Computed values

Formula; System; Theory; Result
gaseous In(O2CH)3; name: tris(formato)indium; ωB97M-V//ωB97X-D3(BJ); "In 5s share of the extra electron's orbital in the relaxed anion 43 %; O 2p share of the extra electron's orbital in the relaxed anion 26 %; In 5p share of the extra electron's orbital in the relaxed anion 21 %; share of the extra electron's orbital in the relaxed anion that lies outside the free atoms' occupied shells 5 %; root-mean-square radius of the extra electron's orbital in the relaxed anion 2.0 Å"
gaseous InFI; name: fluoroiodoindium; ωB97M-V//ωB97X-D3(BJ); "In 5s share of the extra electron's orbital in the relaxed anion 39 %; I 5p share of the extra electron's orbital in the relaxed anion 37 %; In 5p share of the extra electron's orbital in the relaxed anion 14 %; F 2p share of the extra electron's orbital in the relaxed anion 7 %; root-mean-square radius of the extra electron's orbital in the relaxed anion 2.4 Å"
gaseous InClBr2; name: dibromochloroindium; ωB97M-V//ωB97X-D3(BJ); "In 5s share of the extra electron's orbital in the relaxed anion 38 %; Br 4p share of the extra electron's orbital in the relaxed anion 26 %; In 5p share of the extra electron's orbital in the relaxed anion 19 %; Cl 3p share of the extra electron's orbital in the relaxed anion 10 %; share of the extra electron's orbital in the relaxed anion that lies outside the free atoms' occupied shells 7 %; root-mean-square radius of the extra electron's orbital in the relaxed anion 2.3 Å"
gaseous InF3(NHMe2); name: (dimethylamine)trifluoroindium; ωB97M-V//ωB97X-D3(BJ); "In 5s share of the extra electron's orbital in the relaxed anion 48 %; In 5p share of the extra electron's orbital in the relaxed anion 23 %; F 2p share of the extra electron's orbital in the relaxed anion 21 %; share of the extra electron's orbital in the relaxed anion that lies outside the free atoms' occupied shells 6 %; root-mean-square radius of the extra electron's orbital in the relaxed anion 1.9 Å"
gaseous InCl2(OSiH3); name: dichloro(siloxo)indium; ωB97M-V//ωB97X-D3(BJ); "In 5s share of the extra electron's orbital in the relaxed anion 40 %; Cl 3p share of the extra electron's orbital in the relaxed anion 22 %; In 5p share of the extra electron's orbital in the relaxed anion 22 %; O 2p share of the extra electron's orbital in the relaxed anion 6 %; share of the extra electron's orbital in the relaxed anion that lies outside the free atoms' occupied shells 6 %; root-mean-square radius of the extra electron's orbital in the relaxed anion 2.1 Å"
gaseous InCl2(Me-amd); name: dichloro(N,N'-dimethylacetamidinato)indium; ωB97M-V//ωB97X-D3(BJ); "In 5s share of the extra electron's orbital in the relaxed anion 38 %; In 5p share of the extra electron's orbital in the relaxed anion 24 %; Cl 3p share of the extra electron's orbital in the relaxed anion 19 %; N 2p share of the extra electron's orbital in the relaxed anion 8 %; share of the extra electron's orbital in the relaxed anion that lies outside the free atoms' occupied shells 5 %; root-mean-square radius of the extra electron's orbital in the relaxed anion 2.2 Å"
gaseous InCl3(NMe3); name: trichloro(trimethylamine)indium; ωB97M-V//ωB97X-D3(BJ); "In 5s share of the extra electron's orbital in the relaxed anion 44 %; Cl 3p share of the extra electron's orbital in the relaxed anion 34 %; In 5p share of the extra electron's orbital in the relaxed anion 14 %; root-mean-square radius of the extra electron's orbital in the relaxed anion 2.3 Å"
gaseous InMe(NCO); name: (isocyanato)(methyl)indium; ωB97M-V//ωB97X-D3(BJ); "In 5s share of the extra electron's orbital in the relaxed anion 34 %; In 5p share of the extra electron's orbital in the relaxed anion 26 %; C 2p share of the extra electron's orbital in the relaxed anion 25 %; share of the extra electron's orbital in the relaxed anion that lies outside the free atoms' occupied shells 5 %; root-mean-square radius of the extra electron's orbital in the relaxed anion 2.2 Å"
gaseous In(NCO)3; name: tris(isocyanato)indium; ωB97M-V//ωB97X-D3(BJ); "In 5s share of the extra electron's orbital in the relaxed anion 41 %; In 5p share of the extra electron's orbital in the relaxed anion 27 %; N 2p share of the extra electron's orbital in the relaxed anion 13 %; O 2p share of the extra electron's orbital in the relaxed anion 6 %; share of the extra electron's orbital in the relaxed anion that lies outside the free atoms' occupied shells 5 %; root-mean-square radius of the extra electron's orbital in the relaxed anion 2.1 Å"
gaseous InF3; name: indium trifluoride; ωB97M-V//ωB97X-D3(BJ); "In 5s share of the extra electron's orbital in the relaxed anion 50 %; F 2p share of the extra electron's orbital in the relaxed anion 22 %; In 5p share of the extra electron's orbital in the relaxed anion 20 %; share of the extra electron's orbital in the relaxed anion that lies outside the free atoms' occupied shells 7 %; root-mean-square radius of the extra electron's orbital in the relaxed anion 1.8 Å"
gaseous InCl(OiPr); name: chloro(isopropoxo)indium; ωB97M-V//ωB97X-D3(BJ); "In 5s share of the extra electron's orbital in the relaxed anion 45 %; In 5p share of the extra electron's orbital in the relaxed anion 18 %; O 2p share of the extra electron's orbital in the relaxed anion 15 %; Cl 3p share of the extra electron's orbital in the relaxed anion 14 %; root-mean-square radius of the extra electron's orbital in the relaxed anion 2.2 Å"
gaseous InMeF; name: fluoro(methyl)indium; ωB97M-V//ωB97X-D3(BJ); "In 5s share of the extra electron's orbital in the relaxed anion 34 %; In 5p share of the extra electron's orbital in the relaxed anion 25 %; C 2p share of the extra electron's orbital in the relaxed anion 25 %; C 2s share of the extra electron's orbital in the relaxed anion 4 %; F 2p share of the extra electron's orbital in the relaxed anion 4 %; share of the extra electron's orbital in the relaxed anion that lies outside the free atoms' occupied shells 6 %"
gaseous InCl2(NEtMe); name: dichloro(ethylmethylamido)indium; ωB97M-V//ωB97X-D3(BJ); "In 5s share of the extra electron's orbital in the relaxed anion 34 %; In 5p share of the extra electron's orbital in the relaxed anion 23 %; Cl 3p share of the extra electron's orbital in the relaxed anion 16 %; N 2p share of the extra electron's orbital in the relaxed anion 15 %; share of the extra electron's orbital in the relaxed anion that lies outside the free atoms' occupied shells 7 %; root-mean-square radius of the extra electron's orbital in the relaxed anion 2.2 Å"
gaseous In(CH2Ph)Cl2; name: (benzyl)dichloroindium; ωB97M-V//ωB97X-D3(BJ); "In 5s share of the extra electron's orbital in the relaxed anion 31 %; In 5p share of the extra electron's orbital in the relaxed anion 28 %; C 2p share of the extra electron's orbital in the relaxed anion 17 %; Cl 3p share of the extra electron's orbital in the relaxed anion 14 %; share of the extra electron's orbital in the relaxed anion that lies outside the free atoms' occupied shells 7 %; root-mean-square radius of the extra electron's orbital in the relaxed anion 2.3 Å"
gaseous InClI2; name: chlorodiiodoindium; ωB97M-V//ωB97X-D3(BJ); "In 5s share of the extra electron's orbital in the relaxed anion 35 %; I 5p share of the extra electron's orbital in the relaxed anion 30 %; In 5p share of the extra electron's orbital in the relaxed anion 20 %; Cl 3p share of the extra electron's orbital in the relaxed anion 9 %; share of the extra electron's orbital in the relaxed anion that lies outside the free atoms' occupied shells 6 %; root-mean-square radius of the extra electron's orbital in the relaxed anion 2.4 Å"